First-principles data

Formula; Symmetry; Case; Theory; Lattice constant a [Å]; Lattice constant c [Å]; Density [g/cm³]; Mean distance to the nearest neighbour [Å]; Shortest distance from Si to its first shell of neighbours [Å]; Longest distance from Si to its first shell of neighbours [Å]
Si2GeSn; P-4m2, No. 115; under biaxial strain of +1% in the (001) plane; DFT (PBEsol); 4.116; 5.734; 4.232; 2.479; 2.448; 2.570